According to harmonic transition-state theory on rev-vdW-DF2, Rh(CH₂CHCH₂)(CO)₂* → Rh(CH₂CHCH)(CO)₂* + H* on Rh(211) already carrying 7.5 × 10¹⁴ NH/cm² (1.07 nm² cell) (remark: this method missed its lab check on clean surfaces' barriers; the layer rearranges into a higher form than its reference, and a lower one may exist; may be too fast, as any rise to the separated fragments isn't counted) has a log10(k1/s⁻¹), forward step, T = 200 °C of 2.2, a log10(k1/s⁻¹), forward step, T = 300 °C of 4.0, a log10(k1/s⁻¹), forward step, T = 400 °C of 5.4 and a decadic logarithm of the reactive sticking coefficient at 300 °C in the absence of blocking by the layer of 0.0.

According to PBEsol on HSE06 geometries, a defect pair of a Si-on-Hf substitution and an Al-on-Hf substitution in ferroelectric orthorhombic HfO₂ (charge 0, spin 1/2, about C1 symmetry, nucleus: O with 1 Al at 1.89 Å and 2 Hf at 2.07 to 2.20 Å, 2.38 Å from the atom with the most spin) (remark: a lower, rearranged state exists; the electron may be partly the host's own) has an isotropic hyperfine interaction with the oxygen-17 nucleus of -23.2 MHz, a ¹⁷O dipolar hyperfine coupling T (A∥ = a_iso + 2T) of -35.1 MHz, a ¹⁷O quadrupole coupling constant of -1.93 MHz and a spin-up minus spin-down electron count in the atom's Voronoi cell of 0.224 electrons.

According to DFT-HSE06, an ordinary As-As bond with 2 additional hydrogen atoms close to the interface between an Al₂O₃ overlayer and As-terminated In₀.₅Ga₀.₅As(001) (1.2 Å into the In0.5Ga0.5As from interface 2, the lower As-terminated (001) face of In0.5Ga0.5As against Al2O3) (remark: one site in one model; a lower state of another sort isn't counted; not checked against measurements) has a ΔE_rxn for passivation at EF = (EC + EV)/2 of In₀.₅Ga₀.₅As (molecular H₂ reservoir, negative = exothermic) of -0.48 eV.

At the r²SCAN+rVV10 level, a C atom (in C3H9O4Si; bonded to 3 H and C) of the adsorbed product of the step O-SiHMe(OEt)* + O3 → O-SiMe(OEt)(OOOH)* (earlier: SiHMe(OEt)2 binds at O-H and loses OEt as EtOH) on (101)-oriented α-cristobalite SiO₂ with a single-silanol surface concentration of 4.9 × 10¹⁴ cm⁻² (coverage 0.61 per nm²) (remark: the product may have lower forms) shows a C-H bond distance of 1.09 Å, a carbon–carbon bond length of 1.51 Å and a vertical offset Δz from the highest non-H atom of the pre-adsorption surface of 1.9 Å.

According to r²SCAN+rVV10, Gd:HfO₂ in the antipolar Pbca phase, 6.25 cation% Gd, with compensating V_O on 1.56% of O sites (clamped to the polar phase's (111) plane at -2% biaxial strain, in its own lowest orientation, one quasi-random Hf30Gd2O63 cell) (remark: not checked against measurements) has a ΔE relative to the polar Pca2_1 film of -16.7 meV per formula unit.

According to r²SCAN on HSE06 geometries, a Hg-on-Zr substitution in monoclinic ZrO₂ (charge -1, spin 1/2, about C1 symmetry, nucleus: O with 3 Zr at 2.15 to 2.24 Å and 1 Hg at 2.32 Å, 2.66 Å from the atom with the most spin) (remark: this charge is never the stable one; in a test radical the isotropic part was over 25% off the all-electron value) has an isotropic hyperfine interaction with the oxygen-17 nucleus of -25.2 MHz and a ¹⁷O dipolar hyperfine coupling T (A∥ = a_iso + 2T) of -16.8 MHz.

According to ωB97X-D3(BJ), the transition state of the gas-phase protolysis HfI4 + CH3CH(CH3)OH → Hf(CH3CH(CH3)O)I3 + HI (singlet path) has an imaginary-mode wavenumber (magnitude) of 543 cm⁻¹ and a Hirshfeld charge of the first reactant fragment of -0.02 e.

According to PBEsol (partly with r²SCAN force constants) + T-matrix and Boltzmann transport, an Y-on-In substitution in bixbyite In₂O₃ (C2-symmetric In site, charge +2, no free-carrier scattering, 1e20 defects/cm³) (remark: the same calculation in r2SCAN missed its lab check on dopants that give free carriers; the defect's scattering is probably a little low) has a κL (300 K, defect IFC perturbation only) of 10.6 W/m·K.

According to PBEsol on rescaled r²SCAN geometries, Br trapped at a vacancy of Zr in ZrN in Fm-3m (remark: not checked against measurements; the small cell strains the interstitial, raising its energy) has a base-10 logarithm of the number of vacancies per host atom needed to bind half of the bromine atoms at 100 °C of -64.9, a base-10 logarithm of the number of vacancies per host atom needed to bind half of the bromine atoms at 400 °C of -36.2 and a base-10 logarithm of the number of vacancies per host atom needed to bind half of the bromine atoms at 800 °C of -22.9.

According to rev-vdW-DF2, H elimination from adsorbed SiH₂Cl₂ to adsorbed SiHCl₂ on Si-terminated PtSi(011) (lattice axes b < a < c) carrying 17.7 Pt/nm² (1.58 nm² cell) (remark: this method missed its lab check on clean surfaces' barriers; an adsorbed state may be short-lived; it may split as it lands) has a reaction barrier measured from the adsorbed reactant of 0.03 eV.

According to LAK on r²SCAN geometries, the nearest metal to an H on metal at an O vacancy holding one H (charge +1) in amorphous In-Ga-Zn oxide (In:Ga:Zn = 1:2:1) (remark: such values missed their lab check; a learned potential made the glass; some sites include a lasting rearrangement of the glass) has a mean absolute ⁶⁷Zn quadrupolar coupling constant C_Q over 4 sites where that atom is Zn of 21.5 MHz, an unsigned ⁶⁷Zn QCC (C_Q), min. over 4 Zn sites of 13.6 MHz, a maximum magnitude of the ⁶⁷Zn quadrupolar coupling constant C_Q over 4 sites where that atom is Zn of 35.1 MHz, a 1σ spread in the magnitude of C_Q(⁶⁷Zn) across 4 Zn sites of 9.4 MHz, an arithmetic mean of the unsigned ⁷¹Ga quadrupole couplings C_Q (eQV_zz/h) at 18 such gallium sites of 20.8 MHz and an absolute ⁷¹Ga C_Q (lowest of 18 sites where that metal is Ga) of 3.7 MHz.

According to PBEsol ΔSCF on HSE06 geometries, an O atom (bonded to 2 Ge at 1.73 to 1.78 Å with an angle of 125°; 3.7 Å from the defect's centre; 1.7 Å into the amorphous GeO2 from the interface) at a Ge dangling bond (backed by three Ge) (charge -1; 0.3 Å into the amorphous GeO2 from the interface) in a stack of model 2 of the GeO₂/Ge(001) interface (remark: atoms' shifts narrowly missed their lab check; one small model of the interface) has a change in the same atom's O 1s binding energy on introducing the defect of -0.50 eV, a contribution of initial-state effects to the oxygen 1s XPS shift compared with the same atom without the defect of -0.50 eV and a final-state term of ΔEB(O 1s) relative to the same atom in the defect-free model of 0.00 eV.